DFT results

| compound | symmetry | case | method | E_vac − E_VBM [eV] |
|---|---|---|---|---|
| CsMoReO7 | Cc, no. 9 | (010) surface | r2SCAN+U+rVV10 | 7.02 |
| SrCa(SO4)2 | Pmmn, no. 59 | (100) surface | r²SCAN | 7.56 |
| ZnBeS2 | I-42d, no. 122 | (102) surface | r²SCAN | 6.56 |
| CuAlO2 | P41212, no. 92 | (110) surface | r²SCAN | 5.74 |
| KAlSe2 | I4/mcm, no. 140 | (110) surface | r²SCAN | 3.62 |
| CdInCl3 | Pnma, no. 62 | (001) surface | r2SCAN+rVV10 | 6.04 |
| CaLa2ZrO6 | Ibca, no. 73 | (111) surface | r²SCAN | 4.99 |
| Sr3P2O | R-3c, no. 167 | (10-14) surface | r²SCAN | 2.65 |
| BaCrO4 | I41/a, no. 88 | (001) surface, spin polarisation off | r²SCAN | 6.94 |
| BiCdZnO2(PO4) | Pnma, no. 62 | (301) surface | PBEsol | 5.32 |
| KB3SeO7 | P21/c | (010) surface | r²SCAN | 6.73 |
| Pb2TeO6 | P312, no. 149 | (0001) surface | r²SCAN | 5.99 |
| BeP2N4 | R-3 | (11-20) surface | r2SCAN+rVV10 | 6.13 |
| Na4CuSc2In3ZrS12 | C2/m, no. 12 | (001) surface | r2SCAN+rVV10 | 6.16 |
| zinc-blende BP | F-43m, no. 216 | (110) surface | r²SCAN | 5.68 |
| Ca2MgTeO6 | P-1, no. 2 | (10-1) surface | r²SCAN | 5.45 |